At the PBEsol on HSE06 geometries level, a Ru dopant on a Ge site in rutile GeO2 [P42/mnm, no. 136] (charge 0, spin 1, about D2h symmetry) shows a sum of Ge atomic spin populations of 0.01 electrons, a sum of O atomic spin populations of 0.67 electrons and a sum of Ru atomic spin populations of 1.32 electrons.

According to r²SCAN on HSE06 geometries, a Si dopant on a La site next to a Ge dopant on a La site in A-type La2O3 (charge -1, spin 1/2, about C1 symmetry) (remark: this charge is never the stable one) has a sum of Ge atomic spin populations of 0.50 electrons, a sum of La atomic spin populations of 0.18 electrons, a sum of O atomic spin populations of 0.31 electrons and a sum of Si atomic spin populations of 0.00 electrons.